crystal; symmetry; theory; cell volume per atom [Å³ per atom]
PbZn3Se2Te2; R3m; HSEsol; 28.2